Simulation summary

[SG4] hafnium zirconium boride (HfZr₂B₆) [P3̄1m]: density of states within about 0.4 eV of the Fermi level = 0.099 states/eV per atom